Relaxed structures from a DFT study of interstitial O near the interface of amorphous ZrO2 on amorphous Al2O3

They can include metastable forms and reference structures, such as a clean host or a free molecule. Learned potentials proposed many of the starting structures, and made any amorphous part.

A periodic cell (Al52O159Zr40), relaxed in r2SCAN:
251
Lattice="11 0 0 0 11 0 0 0 23.5601" pbc="T T T"
O 0.77 4.578 0.076
Zr 0.067 6.61 0.168
Zr 1.288 9.569 0.187
O 2.465 0.27 0.325
Zr 4.685 2.287 0.402
O 9.66 3.101 0.481
O 3.861 5.432 0.463
O 7.001 7.221 0.546
Zr 8.165 1.807 0.804
Zr 4.499 10.043 0.984
Zr 8.018 8.871 1.145
O 9.892 8.068 1.181
O 1.404 7.827 1.363
O 4.369 7.802 1.375
O 8.554 10.92 1.442
O 0.989 2.021 1.51
O 7.511 4.938 1.553
O 6.239 9.799 1.848
Zr 5.407 5.776 1.893
O 4.344 1.095 1.983
O 5.059 3.681 1.972
O 0.515 10.494 1.967
O 10.353 5.731 2.111
Zr 0.045 3.761 2.169
O 3.058 9.89 2.429
O 7.014 1.671 2.579
Zr 2.198 0.793 2.677
O 1.665 4.134 3.131
Zr 10.716 7.701 3.098
Zr 3.017 7.919 3.142
O 8.403 8.944 3.226
O 0.373 9.708 3.153
O 4 6.137 3.335
Zr 8.284 5.21 3.388
O 6.684 6.599 3.386
Zr 7.412 10.818 3.427
Zr 5.239 2.449 3.628
O 9.509 3.458 3.561
O 1.481 6.783 3.71
O 3.391 1.626 4.157
O 6.989 3.896 4.289
O 9.369 6.761 4.344
O 1.047 0.874 4.429
O 9.012 0.497 4.558
Zr 2.601 5.096 4.627
O 6.226 9.678 4.631
O 4.427 3.987 4.66
Zr 7.427 7.897 4.905
O 3.549 8.546 4.947
O 0.175 8.585 5.031
O 6.462 1.468 5.14
Zr 8.403 2.452 5.16
Zr 10.731 10.522 5.304
O 1.895 3.446 5.717
O 7.412 6.007 5.862
Zr 2.382 1.438 5.999
Zr 5.736 4.788 6.03
O 8.884 8.887 5.959
O 1.355 5.955 6.161
Zr 4.756 9.454 6.225
O 4.188 0.436 6.314
O 10.113 2.315 6.347
Zr 10.515 7.152 6.314
O 9.954 5.147 6.373
O 3.981 5.936 6.417
O 6.463 8.359 6.719
O 1.389 10.747 6.666
O 7.536 3.397 6.793
Zr 0.568 4.079 7.119
O 4.763 3.234 7.194
Zr 5.807 1.45 7.379
O 7.87 0.811 7.475
O 10.01 10.528 7.45
O 0.918 8.049 7.581
Zr 7.877 9.689 7.586
Zr 8.322 5.158 7.723
Zr 2.675 6.861 7.72
O 1.431 2.258 7.921
O 9.235 7.164 7.946
O 3.666 8.74 7.943
O 5.852 10.423 7.985
O 6.266 5.29 8.055
Zr 9.623 1.611 8.226
O 9.902 3.765 8.53
O 1.425 5.358 8.544
Zr 0.728 9.882 8.465
O 3.893 0.997 8.883
Zr 4.966 4.143 9.06
O 6.133 2.379 9.238
O 3.984 6.014 9.413
O 10.995 0.69 9.548
O 8.371 9.349 9.498
Zr 4.279 10.052 9.533
Zr 2.192 1.752 9.785
O 3.103 3.628 9.812
O 8.435 5.52 9.755
O 2.166 10.402 9.855
Zr 9.431 7.404 10.014
O 8.925 2.088 10.115
O 5.763 8.489 10.145
O 10.986 8.756 10.075
O 2.187 7.393 10.221
Zr 2.013 5.334 10.497
O 0.727 3.703 10.681
Zr 9.543 3.995 10.666
O 5.748 10.94 10.746
Zr 4.46 7.227 11.035
O 5.539 4.039 11.095
O 10.629 6.067 11.127
Zr 5.61 1.884 11.156
Zr 7.226 9.628 11.201
O 3.639 9.055 11.436
Zr 10.148 0.804 11.478
O 3.684 1.616 11.462
O 8.393 7.883 11.645
Zr 1.525 8.935 11.56
O 1.254 1.424 11.779
O 8.17 0.337 11.976
O 8.212 4.425 12.221
O 3.201 5.947 12.195
O 6.136 6.554 12.212
O 10.12 2.675 12.31
Al 6.491 4.82 12.301
O 10.925 10.085 12.336
Al 0.831 3.15 12.39
Al 2.721 1.23 12.918
Al 10.746 6.282 12.911
O 6.465 2.138 12.975
O 1.11 7.456 13.037
Al 7.491 7.361 13.145
O 0.63 4.77 13.23
O 6.883 9.114 13.182
O 2.107 10.479 13.409
O 2.201 2.911 13.542
Al 8.105 1.356 13.551
O 9.071 6.34 13.707
O 4.243 0.658 13.827
Al 2.733 6.617 13.806
O 9.792 0.725 13.903
O 6.586 4.639 14.074
Al 0.317 10.68 14.073
Al 8.373 4.556 14.158
O 3.536 8.209 14.169
Al 5.609 1.548 14.431
Al 3.568 10.032 14.438
O 8.632 2.83 14.511
O 4.356 5.88 14.678
O 7.013 0.484 14.751
Al 1.513 4.092 14.836
O 6.752 7.325 14.921
Al 6.841 9.715 14.852
O 0.856 1.211 15.075
Al 10.218 2.127 15.109
O 1.924 5.841 15.246
Al 4.894 7.549 15.193
Al 5.374 4.63 15.328
O 10.822 9.648 15.413
O 10.833 3.832 15.517
O 5.175 9.514 15.471
O 5.209 2.827 15.596
O 8.229 9.183 15.812
O 8.421 5.223 15.973
O 3.064 10.819 15.961
Al 8.21 7.306 16.06
Al 2.185 1.354 16.222
O 2.391 3.212 16.162
O 9.983 7.084 16.373
O 9.666 1.226 16.529
Al 9.327 10.426 16.535
Al 10.242 5.194 16.613
Al 0.052 8.457 16.689
O 4.319 7.375 16.863
Al 2.251 6.265 16.98
O 5.853 4.906 17.07
Al 4.361 10.311 17.169
O 1.633 7.939 17.326
Al 5.505 2.418 17.358
O 5.292 0.746 17.486
Al 7.641 4.678 17.517
O 7.249 2.863 17.578
O 0.704 5.542 17.557
O 7.378 7.172 17.663
Al 8.526 1.67 17.76
O 10.337 9.689 17.824
O 8.021 10.993 17.79
O 2.46 1.57 17.932
Al 2.517 3.41 17.954
Al 5.635 7.634 17.983
O 9.565 4.381 18.102
O 3.179 5.199 18.066
O 5.551 9.353 18.213
O 2.988 10.095 18.388
O 4.378 3.18 18.584
Al 4.885 4.993 18.621
Al 2.144 8.681 18.851
Al 6.905 10.251 18.887
O 1.143 3.586 19.125
Al 0.13 5.105 19.237
O 9.185 2.053 19.325
O 7.625 5.147 19.265
O 5.332 6.59 19.339
Al 2.691 0.535 19.43
Al 8.051 6.989 19.43
Al 10.693 10.389 19.414
O 9.784 6.872 19.632
O 0.857 0.643 19.725
O 7.707 8.867 19.68
Al 8.816 3.843 19.763
O 0.708 9.01 19.841
O 3.08 7.946 20.127
O 1.127 6.269 20.221
O 6.728 0.453 20.254
Al 0.972 2.325 20.34
O 5.353 4.43 20.421
O 2.728 2.026 20.471
Al 3.962 3.239 20.578
Al 0.019 7.595 20.615
O 9.449 10.761 20.579
Al 8.298 1.273 20.714
O 10.23 4.297 20.733
O 3.794 10.683 20.726
O 7.841 3.023 21.022
Al 2.72 6.358 20.979
Al 5.806 6.071 21.101
O 7.326 6.987 21.159
O 2.99 4.594 21.311
Al 4.037 8.932 21.279
Al 5.322 0.327 21.429
Al 7.298 8.72 21.397
O 5.063 2.244 21.587
O 5.712 9.404 21.649
Al 6.395 3.469 21.811
O 4.43 6.98 21.846
O 0.456 2.474 22.041
O 0.082 8.15 22.322
Al 9.531 10.602 22.337
O 8.481 1.001 22.492
Al 10.366 3.91 22.538
O 6.442 5.079 22.529
O 2.06 6.483 22.702
O 8.403 9.275 22.652
O 0.12 10.981 22.945
O 9.434 5.561 22.951
O 3.229 8.943 22.957
Al 2.532 4.62 23.087
O 5.24 0.386 23.221
Al 1.372 1.622 23.353
O 2.84 2.867 23.362
O 6.621 2.73 23.477
Al 7.756 5.734 23.507
Al 3.583 7.141 23.459

A periodic cell (Al52O159Zr40, charge -1, net moment 1 μB), relaxed in r2SCAN:
251
Lattice="11 0 0 0 11 0 0 0 23.5601" pbc="T T T"
Al 3.307 7.085 0.045
O 0.738 4.463 0.143
Zr 0.056 6.517 0.269
Zr 1.187 9.396 0.347
Zr 4.639 2.255 0.409
O 7.114 7.194 0.429
O 9.633 3.026 0.498
O 3.76 5.351 0.499
O 2.381 0.105 0.564
Zr 8.129 1.774 0.804
Zr 8.031 8.84 0.958
Zr 4.559 9.931 1.012
O 1.778 7.464 1.201
O 10.184 8.307 1.161
O 4.441 7.756 1.318
O 8.636 10.888 1.313
O 7.43 4.941 1.526
O 0.935 1.885 1.666
O 6.381 9.803 1.672
Zr 5.306 5.784 1.915
O 4.396 1.093 1.98
O 5.04 3.663 1.997
O 10.145 5.634 2.011
Zr 0.051 3.727 2.184
O 1.133 9.673 2.418
O 7.11 1.575 2.702
Zr 2.254 0.593 2.754
O 3.56 9.895 2.764
O 8.304 8.675 2.995
O 1.603 4.386 3.11
Zr 8.394 5.336 3.237
Zr 2.804 8.039 3.211
O 3.775 6.226 3.289
Zr 10.441 8.602 3.254
O 6.6 6.587 3.393
Zr 7.779 10.71 3.384
O 9.918 10.528 3.532
Zr 5.263 2.383 3.604
O 9.536 3.544 3.585
O 1.039 7.394 4.013
O 3.404 1.625 4.136
O 7.042 4.031 4.219
O 9.374 6.961 4.379
O 1.1 0.806 4.462
O 6.284 9.736 4.542
O 4.471 3.996 4.628
Zr 2.74 5.005 4.629
Zr 7.4 7.83 4.874
O 8.498 0.783 4.98
O 3.483 8.433 5.099
Zr 8.33 2.713 5.173
O 6.218 1.983 5.442
O 10.778 9.038 5.391
Zr 10.433 0.088 5.461
O 1.867 3.401 5.645
O 8.676 9.333 5.674
O 7.439 6.026 5.869
Zr 2.416 1.45 6.016
Zr 5.833 4.662 6.042
Zr 10.883 7.066 6.031
O 1.57 5.899 6.117
Zr 4.81 9.475 6.131
O 4.171 0.41 6.304
O 10.197 2.161 6.347
O 10.109 5.141 6.301
O 4.144 5.907 6.399
O 6.516 8.374 6.68
O 1.325 10.934 6.791
O 7.717 3.536 6.884
Zr 0.687 4.085 7.166
O 4.724 3.317 7.303
Zr 5.723 1.481 7.462
O 1.127 8.061 7.456
Zr 7.844 9.77 7.577
O 9.901 10.585 7.563
O 7.771 0.878 7.688
Zr 8.445 5.34 7.654
Zr 2.878 6.899 7.655
O 9.428 7.279 7.765
O 1.606 2.37 7.938
O 3.788 8.741 7.942
O 5.836 10.403 7.94
O 6.373 5.325 8.07
Zr 9.541 1.686 8.291
Zr 0.714 9.868 8.379
O 10 3.811 8.517
O 1.539 5.428 8.514
O 3.956 1.022 8.884
Zr 5.051 4.255 9.107
O 6.152 2.465 9.272
O 4.046 6.101 9.436
O 0.002 0.793 9.537
O 8.353 9.306 9.466
Zr 4.304 10.063 9.51
O 8.531 5.623 9.69
Zr 2.234 1.784 9.79
O 2.168 10.412 9.78
O 3.171 3.666 9.88
Zr 9.477 7.475 9.933
O 0.033 8.774 10.037
O 8.913 2.197 10.168
O 5.773 8.511 10.177
O 2.249 7.442 10.315
Zr 2.061 5.366 10.482
O 0.77 3.739 10.67
Zr 9.592 4.081 10.66
O 5.823 10.978 10.676
Zr 5.62 1.909 11.145
O 10.67 6.106 11.108
Zr 4.451 7.3 11.099
O 5.556 4.063 11.15
Zr 7.26 9.638 11.193
Zr 10.18 0.867 11.472
O 3.702 1.574 11.461
Zr 1.554 8.994 11.541
O 3.669 9.159 11.452
O 8.459 7.905 11.622
O 1.28 1.45 11.777
O 8.209 0.35 11.952
O 8.236 4.479 12.204
O 3.233 5.931 12.202
O 6.168 6.591 12.227
O 10.168 2.732 12.319
Al 6.51 4.861 12.323
O 10.932 10.119 12.305
Al 0.877 3.19 12.382
Al 2.733 1.228 12.922
Al 10.782 6.317 12.89
O 6.476 2.111 12.974
O 1.138 7.491 13.044
Al 7.555 7.381 13.123
O 0.677 4.807 13.223
O 6.932 9.125 13.174
O 2.112 10.47 13.398
Al 8.109 1.339 13.542
O 2.228 2.919 13.544
O 9.109 6.356 13.707
O 4.243 0.646 13.838
Al 2.729 6.605 13.795
O 9.803 0.729 13.887
O 6.617 4.632 14.081
Al 8.405 4.555 14.146
O 3.572 8.187 14.126
Al 0.318 10.67 14.056
Al 5.621 1.523 14.426
Al 3.579 10.009 14.419
O 8.639 2.822 14.491
O 7.026 0.461 14.75
O 4.379 5.856 14.665
Al 1.533 4.085 14.84
O 6.776 7.33 14.908
Al 6.854 9.688 14.855
O 0.865 1.194 15.057
Al 10.226 2.117 15.089
O 1.952 5.829 15.25
Al 4.913 7.523 15.174
Al 5.388 4.607 15.32
O 10.83 9.632 15.402
O 10.839 3.822 15.487
O 5.18 9.49 15.452
O 5.21 2.808 15.579
O 8.244 9.165 15.818
O 3.048 10.765 15.948
O 8.438 5.206 15.967
Al 8.218 7.289 16.065
Al 2.187 1.313 16.214
O 2.39 3.172 16.162
O 9.992 7.065 16.387
O 9.669 1.209 16.51
Al 9.341 10.407 16.533
Al 10.251 5.172 16.607
Al 0.065 8.44 16.684
O 4.315 7.348 16.841
Al 2.269 6.234 16.988
O 5.857 4.88 17.062
Al 4.341 10.268 17.161
Al 5.502 2.379 17.335
O 1.628 7.898 17.337
O 5.284 0.707 17.448
O 7.246 2.828 17.532
Al 7.645 4.639 17.498
O 0.725 5.477 17.535
Al 8.521 1.643 17.738
O 7.367 7.138 17.655
O 10.354 9.674 17.819
O 8.022 10.966 17.78
O 2.471 1.513 17.922
Al 2.526 3.357 17.952
Al 5.621 7.6 17.98
O 9.583 4.34 18.094
O 3.191 5.149 18.06
O 5.544 9.322 18.188
O 2.968 10.036 18.38
O 4.39 3.131 18.569
Al 4.896 4.955 18.623
Al 2.124 8.625 18.879
Al 6.896 10.219 18.867
O 1.16 3.51 19.126
Al 0.154 5.021 19.214
O 7.623 5.094 19.238
O 9.143 2.027 19.309
O 5.311 6.561 19.335
Al 2.682 0.471 19.431
Al 8.027 6.934 19.428
Al 10.696 10.339 19.428
O 0.858 0.596 19.733
O 9.752 6.819 19.665
O 7.688 8.831 19.654
Al 8.819 3.808 19.762
O 0.678 8.944 19.865
O 1.137 6.213 20.146
O 3.063 7.884 20.136
O 6.704 0.392 20.255
Al 0.986 2.272 20.384
O 5.335 4.403 20.407
O 2.741 1.959 20.459
Al 3.969 3.176 20.549
Al 0.014 7.502 20.643
O 9.465 10.773 20.578
Al 8.27 1.244 20.701
O 10.264 4.196 20.726
O 3.765 10.6 20.727
O 7.827 3.003 21.02
Al 2.704 6.272 20.982
Al 5.726 6.051 21.137
O 7.266 6.943 21.129
O 2.979 4.483 21.305
Al 5.276 0.264 21.431
Al 7.26 8.677 21.356
Al 3.978 8.841 21.353
O 5.067 2.195 21.557
O 5.676 9.337 21.693
Al 6.372 3.426 21.804
O 4.332 6.914 21.901
O 0.445 2.367 22.093
Al 9.541 10.618 22.338
O 0.067 8.012 22.353
O 8.456 0.988 22.474
O 6.396 5.032 22.522
O 8.445 9.242 22.525
Al 10.357 3.832 22.554
O 1.95 6.294 22.62
O 9.429 5.47 22.914
O 3.099 8.888 22.978
Al 2.481 4.514 23.078
O 0.095 10.912 23.084
O 5.117 0.352 23.205
O 2.76 2.738 23.401
Al 1.292 1.478 23.482
O 6.587 2.687 23.483
Al 7.749 5.644 23.464

A periodic cell (Al52O159Zr40, charge -1, net moment 1 μB), relaxed in r2SCAN:
251
Lattice="11 0 0 0 11 0 0 0 23.5601" pbc="T T T"
Al 3.341 7.081 0.007
O 0.756 4.465 0.121
Zr 0.097 6.516 0.174
Zr 4.65 2.29 0.431
O 7.194 7.213 0.446
Zr 1.223 9.398 0.35
O 9.65 3.05 0.497
O 3.79 5.346 0.477
O 2.395 0.114 0.567
Zr 8.141 1.806 0.814
Zr 8.137 8.845 0.978
Zr 4.61 9.955 0.975
O 1.804 7.468 1.116
O 10.243 8.3 1.104
O 4.454 7.746 1.325
O 8.658 10.92 1.338
O 7.503 4.927 1.537
O 0.909 1.866 1.658
O 6.428 9.775 1.657
Zr 5.372 5.75 1.894
O 4.418 1.134 1.992
O 5.086 3.676 2.003
O 10.256 5.773 2.069
Zr 0.063 3.735 2.172
O 1.211 9.587 2.426
Zr 2.224 0.545 2.748
O 7.131 1.601 2.708
O 3.636 9.926 2.711
O 1.67 4.25 3.064
Zr 3.039 7.987 3.118
O 8.344 8.659 3.056
Zr 10.744 8.036 3.164
Zr 8.374 5.306 3.311
O 3.97 6.159 3.32
O 6.689 6.605 3.377
O 9.874 10.017 3.433
Zr 7.738 10.73 3.35
Zr 5.211 2.404 3.648
O 9.539 3.532 3.583
O 1.425 6.941 3.689
O 3.327 1.595 4.135
O 7.025 4 4.264
O 0.988 0.713 4.42
O 9.453 6.867 4.389
Zr 2.6 5.142 4.595
O 6.356 9.759 4.562
O 4.396 3.981 4.651
O 8.755 0.651 4.875
Zr 7.428 7.878 4.931
O 3.574 8.454 5.021
O 0.292 8.756 5.083
Zr 8.339 2.599 5.191
O 6.276 1.784 5.363
Zr 10.535 10.603 5.435
O 1.819 3.471 5.64
O 7.409 6.058 5.884
O 8.869 9.009 5.907
Zr 2.303 1.458 5.973
Zr 5.755 4.747 6.015
O 1.389 6.012 6.132
Zr 4.771 9.513 6.159
O 4.095 0.458 6.333
Zr 10.599 7.213 6.277
O 10.132 2.357 6.396
O 9.986 5.214 6.39
O 4.007 5.932 6.397
O 6.457 8.412 6.695
O 7.589 3.519 6.847
O 1.305 10.857 6.769
Zr 0.58 4.12 7.118
O 4.733 3.329 7.257
Zr 5.725 1.505 7.426
O 9.927 10.562 7.542
O 7.801 0.882 7.593
O 0.968 8.103 7.601
Zr 7.843 9.761 7.588
Zr 8.342 5.269 7.728
Zr 2.741 6.917 7.657
O 1.528 2.361 7.92
O 9.289 7.251 7.919
O 3.702 8.783 7.921
O 5.818 10.448 7.959
O 6.281 5.375 8.056
Zr 9.562 1.686 8.255
O 1.465 5.428 8.522
Zr 0.72 9.928 8.493
O 9.918 3.834 8.557
O 3.941 1.057 8.919
Zr 4.994 4.254 9.082
O 6.143 2.483 9.252
O 3.981 6.108 9.418
O 0 0.787 9.543
O 8.331 9.355 9.494
Zr 4.287 10.085 9.515
Zr 2.209 1.82 9.785
O 3.128 3.691 9.85
O 8.448 5.602 9.764
O 2.175 10.453 9.849
Zr 9.439 7.469 10.01
O 10.983 8.81 10.109
O 8.911 2.162 10.157
O 5.747 8.527 10.159
O 2.196 7.459 10.306
Zr 2.014 5.388 10.477
O 0.741 3.746 10.682
Zr 9.553 4.06 10.675
O 5.775 10.991 10.717
Zr 5.593 1.935 11.131
O 5.531 4.092 11.125
O 10.64 6.111 11.133
Zr 4.433 7.293 11.073
Zr 7.221 9.66 11.209
Zr 10.158 0.86 11.479
O 3.679 1.646 11.477
O 3.652 9.137 11.463
Zr 1.535 8.989 11.591
O 8.412 7.928 11.66
O 1.257 1.461 11.782
O 8.188 0.353 11.973
O 8.21 4.469 12.227
O 3.204 5.955 12.201
O 6.138 6.601 12.229
O 10.137 2.724 12.326
Al 6.487 4.87 12.316
O 10.917 10.13 12.34
Al 0.847 3.193 12.39
Al 2.714 1.248 12.922
Al 10.754 6.317 12.917
O 6.458 2.135 12.962
Al 7.504 7.395 13.149
O 1.112 7.492 13.067
O 0.64 4.805 13.237
O 6.878 9.14 13.191
O 2.1 10.485 13.404
Al 8.094 1.362 13.547
O 2.202 2.931 13.551
O 9.078 6.367 13.719
O 4.227 0.664 13.837
Al 2.726 6.617 13.805
O 9.782 0.742 13.907
O 6.589 4.649 14.081
Al 0.305 10.691 14.073
Al 8.376 4.566 14.152
O 3.547 8.207 14.152
Al 5.602 1.552 14.415
Al 3.566 10.029 14.425
O 8.619 2.837 14.508
O 4.361 5.88 14.675
O 7.004 0.492 14.753
Al 1.516 4.093 14.845
O 6.756 7.333 14.922
Al 6.838 9.723 14.862
O 0.854 1.208 15.068
Al 10.21 2.13 15.101
O 1.939 5.835 15.25
Al 4.898 7.546 15.188
Al 5.372 4.629 15.327
O 10.822 9.645 15.411
O 10.828 3.827 15.499
O 5.17 9.509 15.468
O 5.197 2.829 15.581
O 8.233 9.181 15.809
O 8.427 5.219 15.972
O 3.044 10.784 15.953
Al 8.212 7.302 16.063
Al 2.183 1.329 16.217
O 2.385 3.188 16.165
O 9.988 7.076 16.384
O 9.666 1.219 16.522
Al 9.335 10.418 16.533
Al 10.243 5.182 16.606
Al 0.06 8.449 16.688
O 4.317 7.367 16.858
Al 2.261 6.24 16.985
O 5.857 4.897 17.065
Al 4.351 10.283 17.157
Al 5.501 2.395 17.333
O 1.628 7.906 17.329
O 5.281 0.726 17.451
O 7.242 2.841 17.536
Al 7.643 4.648 17.501
O 0.722 5.482 17.528
Al 8.514 1.653 17.745
O 7.371 7.162 17.66
O 10.342 9.68 17.821
O 8.017 10.976 17.78
O 2.485 1.529 17.922
Al 2.531 3.37 17.952
Al 5.627 7.619 17.988
O 9.584 4.347 18.093
O 3.195 5.166 18.062
O 5.554 9.341 18.2
O 2.983 10.048 18.374
O 4.398 3.152 18.576
Al 4.903 4.974 18.626
Al 2.146 8.634 18.863
Al 6.909 10.228 18.881
O 1.167 3.516 19.124
Al 0.159 5.024 19.204
O 7.631 5.112 19.239
O 9.141 2.043 19.311
O 5.323 6.575 19.343
Al 2.702 0.482 19.425
Al 8.038 6.951 19.426
Al 10.708 10.354 19.419
O 9.766 6.825 19.637
O 0.876 0.604 19.726
O 7.705 8.846 19.67
Al 8.827 3.826 19.763
O 0.698 8.96 19.838
O 1.159 6.223 20.111
O 3.083 7.898 20.128
O 6.724 0.409 20.262
Al 1.007 2.276 20.379
O 5.364 4.417 20.414
O 2.761 1.965 20.458
Al 3.995 3.179 20.536
Al 0.035 7.514 20.595
O 9.481 10.792 20.574
Al 8.284 1.264 20.711
O 10.277 4.214 20.72
O 3.795 10.613 20.719
Al 2.728 6.274 20.945
O 7.851 3.027 21.039
Al 5.754 6.062 21.141
O 7.291 6.956 21.135
O 3 4.486 21.279
Al 4.005 8.858 21.341
Al 5.297 0.291 21.432
Al 7.283 8.69 21.376
O 5.092 2.21 21.547
O 5.699 9.355 21.712
Al 6.387 3.447 21.812
O 4.358 6.925 21.892
O 0.452 2.366 22.082
O 0.085 8.009 22.298
Al 9.568 10.64 22.331
O 8.481 1.007 22.484
Al 10.371 3.826 22.54
O 6.417 5.055 22.545
O 8.472 9.267 22.539
O 1.98 6.285 22.58
O 9.453 5.463 22.91
O 3.147 8.904 22.97
Al 2.504 4.511 23.057
O 0.12 10.913 23.077
O 5.149 0.393 23.207
O 2.767 2.739 23.395
Al 1.298 1.479 23.48
O 6.602 2.705 23.485
Al 7.789 5.65 23.479
